AlPtNiTi in F-43m | LDA | average DOS within approximately ±0.2 eV of the Fermi level 0.849 states/eV per atom | Fermi-surface average of v_F 2.927 10⁵ m/s
nickel orthosilicate in Fd-3m | PET-OMat-S (machine-learned potential) | lowest zone-center optical phonon frequency (negative if imaginary) 156.7 cm^-1
Ag3Rh in P63/mmc | r2SCAN | calculated electronic band gap 0.00 eV
HInSe2 in R3m | PBEsol (remark: doubtful) | static ε_r 15.8
AlGa3In2P6 in P-4m2 | WC | hole effective mass (harmonic mean over directions) 0.208 m0
MoInO4F in C2/m, +3% axial strain along [001] at fixed cross-section | r2SCAN (remark: without LO-TO splitting) | highest-frequency Γ mode without LO–TO splitting 990 cm^-1
HfNb2C3 in Immm | r2SCAN+SOC | calculated electronic band gap 0.00 eV
SnGaCa4 in P4/mmm | PET-MAD-S 1.6 (machine-learned potential) | enthalpy of formation -0.51 eV atom⁻¹